Relaxed structures from a DFT study of WBr5 adsorbed on Si-terminated tetragonal WSi2(112) precovered with 5.6 I per nm²

They can include metastable forms and reference structures, such as a clean host or a free molecule. Learned potentials proposed many of the starting structures, and made any amorphous part.

A slab (Br5I7Si60W25, net moment 1 μB), relaxed in rev-vdW-DF2 with the first 48 atoms held:
97
Lattice="12.8777 0 0 -3.2607 9.6582 0 0 0 30" pbc="T T F"
Si 3.079 3.092 6
Si 9.518 3.092 6
Si -0.154 6.311 6
Si 6.285 6.311 6
Si 3.051 9.531 6
Si 9.49 9.531 6
Si 5.51 2.3 6.67
Si 11.949 2.3 6.67
Si 2.276 5.519 6.67
Si 8.715 5.519 6.67
Si -0.957 8.739 6.67
Si 5.482 8.739 6.67
W 1.479 1.485 7.321
W 7.918 1.485 7.321
W 4.685 4.705 7.321
W 11.124 4.705 7.321
W 1.451 7.924 7.321
W 7.89 7.924 7.321
Si 3.887 0.671 7.973
Si 10.326 0.671 7.973
Si 0.654 3.89 7.973
Si 7.093 3.89 7.973
Si 3.86 7.109 7.973
Si 10.299 7.109 7.973
Si 3.085 3.098 8.643
Si 9.524 3.098 8.643
Si -0.148 6.317 8.643
Si 6.29 6.317 8.643
Si 3.057 9.537 8.643
Si 9.496 9.537 8.643
W 5.493 2.283 9.294
W 11.932 2.283 9.294
W 2.26 5.503 9.294
W 8.699 5.503 9.294
W -0.973 8.722 9.294
W 5.465 8.722 9.294
Si 1.462 1.468 9.946
Si 7.901 1.468 9.946
Si 4.668 4.688 9.946
Si 11.107 4.688 9.946
Si 1.435 7.907 9.946
Si 7.874 7.907 9.946
Si 3.893 0.676 10.616
Si 10.332 0.676 10.616
Si 0.66 3.896 10.616
Si 7.099 3.896 10.616
Si 3.866 7.115 10.616
Si 10.304 7.115 10.616
W 3.047 9.532 11.244
W 9.495 9.538 11.249
W 3.083 3.092 11.253
W 9.502 3.096 11.274
W -0.142 6.314 11.266
W 6.29 6.297 11.261
Si 5.453 2.338 11.878
Si 11.963 2.3 11.876
Si 2.286 5.52 11.895
Si 8.703 5.512 11.886
Si -0.955 8.729 11.882
Si 5.445 8.742 11.907
Si 7.999 1.427 12.666
Si 1.465 7.928 12.673
Si 1.458 1.455 12.77
Si 4.651 4.663 12.816
Si 11.125 4.682 12.8
Si 7.883 7.896 12.765
W 10.379 0.692 13.142
W 0.684 3.904 13.137
W 10.322 7.133 13.124
W 3.887 0.66 13.167
W 3.888 7.134 13.179
W 7.137 3.947 13.254
Si 6.28 6.275 13.843
Si 3.051 2.985 13.904
Si 9.547 3.03 13.882
Si -0.151 6.288 13.878
Si 9.467 9.483 13.862
Si 6.068 1.644 14.088
Si 12.063 2.32 14.497
Si 2.463 5.386 14.5
Si 9.022 5.458 14.489
Si 5.836 8.589 14.502
Si -0.985 8.792 14.5
Si 2.742 8.996 14.52
I 6.428 3.261 16.021
I 11.991 2.373 16.98
I 2.508 5.077 16.98
I 9.189 5.483 16.975
I 6.223 8.495 16.965
I -1.466 8.895 16.959
I 2.365 9.002 16.989
Br 3.64 1.919 19.045
Br 5.902 5.379 19.343
Br 7.034 2.144 19.623
W 5.007 3.388 20.349
Br 2.996 4.668 21.027
Br 5.473 2.851 22.636

A slab (Br5I7Si60W25, net moment 0.7 μB), relaxed in rev-vdW-DF2 with the first 48 atoms held:
97
Lattice="12.8777 0 0 -3.2607 9.6582 0 0 0 30" pbc="T T F"
Si 3.079 3.092 6
Si 9.518 3.092 6
Si -0.154 6.311 6
Si 6.285 6.311 6
Si 3.051 9.531 6
Si 9.49 9.531 6
Si 5.51 2.3 6.67
Si 11.949 2.3 6.67
Si 2.276 5.519 6.67
Si 8.715 5.519 6.67
Si -0.957 8.739 6.67
Si 5.482 8.739 6.67
W 1.479 1.485 7.321
W 7.918 1.485 7.321
W 4.685 4.705 7.321
W 11.124 4.705 7.321
W 1.451 7.924 7.321
W 7.89 7.924 7.321
Si 3.887 0.671 7.973
Si 10.326 0.671 7.973
Si 0.654 3.89 7.973
Si 7.093 3.89 7.973
Si 3.86 7.109 7.973
Si 10.299 7.109 7.973
Si 3.085 3.098 8.643
Si 9.524 3.098 8.643
Si -0.148 6.317 8.643
Si 6.29 6.317 8.643
Si 3.057 9.537 8.643
Si 9.496 9.537 8.643
W 5.493 2.283 9.294
W 11.932 2.283 9.294
W 2.26 5.503 9.294
W 8.699 5.503 9.294
W -0.973 8.722 9.294
W 5.465 8.722 9.294
Si 1.462 1.468 9.946
Si 7.901 1.468 9.946
Si 4.668 4.688 9.946
Si 11.107 4.688 9.946
Si 1.435 7.907 9.946
Si 7.874 7.907 9.946
Si 3.893 0.676 10.616
Si 10.332 0.676 10.616
Si 0.66 3.896 10.616
Si 7.099 3.896 10.616
Si 3.866 7.115 10.616
Si 10.304 7.115 10.616
W 3.08 3.09 11.262
W 9.522 3.095 11.256
W -0.165 6.322 11.284
W 6.286 6.317 11.253
W 3.058 9.527 11.285
W 9.493 9.531 11.283
Si 5.522 2.285 11.871
Si 11.93 2.299 11.88
Si 2.276 5.534 11.885
Si 8.719 5.522 11.88
Si 5.482 8.738 11.876
Si -0.963 8.715 11.996
Si 1.449 1.505 12.601
Si 4.674 4.681 12.717
Si 7.889 1.453 12.773
Si 11.09 4.681 12.789
Si 7.851 7.893 12.757
Si 1.47 7.977 12.806
W 0.677 3.881 13.124
W 7.108 3.903 13.126
W 10.368 0.691 13.177
W 3.921 0.751 13.172
W 3.899 7.123 13.156
W 10.242 7.101 13.184
Si 0.094 6.178 13.815
Si 6.214 6.268 13.85
Si 3.026 3.09 13.859
Si 9.435 3.074 13.855
Si 9.455 9.481 13.906
Si 3.005 9.509 14.016
Si 5.505 8.817 14.444
Si 5.483 2.488 14.468
Si 11.836 2.533 14.488
Si 2.484 5.44 14.533
Si 8.551 5.656 14.497
Si 2.09 0.256 14.772
I -1.272 7.039 15.754
Br 8.284 1.646 16.723
Br 5.77 7.986 16.723
I 5.145 3.196 16.85
I 11.57 2.926 16.951
I 2.089 5.334 17.011
I 8.486 5.551 17.015
I 2.288 9.065 17.064
I 1.867 0.911 17.175
W 4.564 9.639 18.457
Br 10.034 0.347 19.48
Br 4.208 7.573 19.756
Br 6.668 1.503 19.944

A slab (Br5I7Si60W25, net moment 1 μB), relaxed in rev-vdW-DF2 with the first 48 atoms held:
97
Lattice="12.8777 0 0 -3.2607 9.6582 0 0 0 30" pbc="T T F"
Si 3.079 3.092 6
Si 9.518 3.092 6
Si -0.154 6.311 6
Si 6.285 6.311 6
Si 3.051 9.531 6
Si 9.49 9.531 6
Si 5.51 2.3 6.67
Si 11.949 2.3 6.67
Si 2.276 5.519 6.67
Si 8.715 5.519 6.67
Si -0.957 8.739 6.67
Si 5.482 8.739 6.67
W 1.479 1.485 7.321
W 7.918 1.485 7.321
W 4.685 4.705 7.321
W 11.124 4.705 7.321
W 1.451 7.924 7.321
W 7.89 7.924 7.321
Si 3.887 0.671 7.973
Si 10.326 0.671 7.973
Si 0.654 3.89 7.973
Si 7.093 3.89 7.973
Si 3.86 7.109 7.973
Si 10.299 7.109 7.973
Si 3.085 3.098 8.643
Si 9.524 3.098 8.643
Si -0.148 6.317 8.643
Si 6.29 6.317 8.643
Si 3.057 9.537 8.643
Si 9.496 9.537 8.643
W 5.493 2.283 9.294
W 11.932 2.283 9.294
W 2.26 5.503 9.294
W 8.699 5.503 9.294
W -0.973 8.722 9.294
W 5.465 8.722 9.294
Si 1.462 1.468 9.946
Si 7.901 1.468 9.946
Si 4.668 4.688 9.946
Si 11.107 4.688 9.946
Si 1.435 7.907 9.946
Si 7.874 7.907 9.946
Si 3.893 0.676 10.616
Si 10.332 0.676 10.616
Si 0.66 3.896 10.616
Si 7.099 3.896 10.616
Si 3.866 7.115 10.616
Si 10.304 7.115 10.616
W 3.082 3.091 11.271
W 9.519 3.101 11.251
W -0.163 6.318 11.283
W 6.286 6.316 11.256
W 3.058 9.53 11.262
W 9.495 9.531 11.277
Si 5.519 2.294 11.874
Si 11.93 2.305 11.885
Si 2.275 5.533 11.885
Si 8.72 5.522 11.885
Si 5.492 8.738 11.882
Si -0.965 8.713 11.995
Si 1.449 1.509 12.599
Si 4.678 4.684 12.731
Si 7.9 1.458 12.755
Si 11.083 4.674 12.809
Si 7.851 7.898 12.764
Si 1.45 7.951 12.803
W 0.681 3.884 13.141
W 7.108 3.905 13.134
W 3.894 7.132 13.143
W 3.926 0.738 13.161
W 10.364 0.698 13.159
W 10.25 7.101 13.187
Si 0.056 6.176 13.834
Si 3.051 3.072 13.874
Si 9.429 3.071 13.868
Si 6.195 6.291 13.867
Si 3.023 9.509 13.882
Si 9.455 9.485 13.9
Si 5.594 2.362 14.493
Si 11.815 2.532 14.499
Si 2.527 5.421 14.51
Si 8.504 5.716 14.493
Si 5.456 8.907 14.511
Si 2.087 0.294 14.768
I -1.286 7.063 15.807
I 11.237 2.919 16.924
I 5.685 2.388 16.977
I 2.424 5.421 16.997
I 8.245 5.797 16.988
I 5.353 8.863 17.005
I 1.816 1.22 17.056
Br 1.374 8.624 18.835
Br -2.697 8.102 19.648
Br -0.256 5.702 19.715
W -0.396 8.099 20.358
Br 2.65 0.839 20.957
Br 0.157 7.55 22.621

A slab (Br5I7Si60W25, net moment 1 μB), relaxed in rev-vdW-DF2 with the first 48 atoms held:
97
Lattice="12.8777 0 0 -3.2607 9.6582 0 0 0 30" pbc="T T F"
Si 3.079 3.092 6
Si 9.518 3.092 6
Si -0.154 6.311 6
Si 6.285 6.311 6
Si 3.051 9.531 6
Si 9.49 9.531 6
Si 5.51 2.3 6.67
Si 11.949 2.3 6.67
Si 2.276 5.519 6.67
Si 8.715 5.519 6.67
Si -0.957 8.739 6.67
Si 5.482 8.739 6.67
W 1.479 1.485 7.321
W 7.918 1.485 7.321
W 4.685 4.705 7.321
W 11.124 4.705 7.321
W 1.451 7.924 7.321
W 7.89 7.924 7.321
Si 3.887 0.671 7.973
Si 10.326 0.671 7.973
Si 0.654 3.89 7.973
Si 7.093 3.89 7.973
Si 3.86 7.109 7.973
Si 10.299 7.109 7.973
Si 3.085 3.098 8.643
Si 9.524 3.098 8.643
Si -0.148 6.317 8.643
Si 6.29 6.317 8.643
Si 3.057 9.537 8.643
Si 9.496 9.537 8.643
W 5.493 2.283 9.294
W 11.932 2.283 9.294
W 2.26 5.503 9.294
W 8.699 5.503 9.294
W -0.973 8.722 9.294
W 5.465 8.722 9.294
Si 1.462 1.468 9.946
Si 7.901 1.468 9.946
Si 4.668 4.688 9.946
Si 11.107 4.688 9.946
Si 1.435 7.907 9.946
Si 7.874 7.907 9.946
Si 3.893 0.676 10.616
Si 10.332 0.676 10.616
Si 0.66 3.896 10.616
Si 7.099 3.896 10.616
Si 3.866 7.115 10.616
Si 10.304 7.115 10.616
W 9.519 3.101 11.249
W 3.081 3.09 11.271
W -0.162 6.317 11.285
W 6.286 6.316 11.256
W 3.057 9.531 11.262
W 9.495 9.531 11.277
Si 5.519 2.294 11.874
Si 11.929 2.306 11.883
Si 2.275 5.533 11.884
Si 8.72 5.522 11.886
Si 5.491 8.737 11.882
Si -0.965 8.713 11.997
Si 1.449 1.508 12.597
Si 4.678 4.684 12.732
Si 7.9 1.457 12.755
Si 11.082 4.672 12.811
Si 7.851 7.897 12.765
Si 1.451 7.951 12.803
W 0.681 3.884 13.144
W 7.108 3.905 13.134
W 3.894 7.132 13.141
W 3.926 0.739 13.164
W 10.365 0.697 13.158
W 10.252 7.1 13.187
Si 0.053 6.176 13.836
Si 3.053 3.072 13.873
Si 9.428 3.07 13.868
Si 6.195 6.292 13.867
Si 3.023 9.508 13.882
Si 9.457 9.483 13.899
Si 5.594 2.365 14.491
Si 11.817 2.522 14.491
Si 2.53 5.419 14.508
Si 8.503 5.719 14.498
Si 5.455 8.909 14.514
Si 2.088 0.299 14.771
I -1.287 7.075 15.808
I 11.167 2.883 16.909
I 5.689 2.407 16.977
I 2.491 5.423 16.993
I 8.253 5.831 16.992
I 5.33 8.855 17.003
I 1.773 1.235 17.056
Br 1.256 8.768 18.717
Br -0.444 5.082 19.728
Br -2.018 8.111 19.656
W 0.24 7.312 20.32
Br 2.465 6.418 20.95
Br -0.095 8.143 22.541
